r2SCAN gives ordered In₀.₂₅Ga₀.₅Al₀.₂₅Sb₀.₂₅As₀.₇₅ in Amm2, No. 38 an average volume per atom of 25.7 Å³ per atom.